We ran r²SCAN on N on O's site next to N on O's site in alpha-quartz SiO2 in P3221 and found that its binding energy Eb (positive = bound) for N_O (q = 0) + N_O (q = +1) -> (N_O–N_O) (q = +1) is 1.94 eV, its binding energy Eb (positive = bound) for N_O (q = -1) + N_O (q = 0) -> (N_O–N_O) (q = -1) is 0.38 eV and its binding energy Eb (positive = bound) for N_O (q = -1) + N_O (q = -1) -> (N_O–N_O) (q = -2) is -0.84 eV.
We ran r2SCAN with HSE06 band edges on H at an interstitial site in chalcopyrite ZnGeAs2 (optimal growth conditions for forming the defect) and found that its formation energy for EF in the middle of the band gap is 1.78 eV.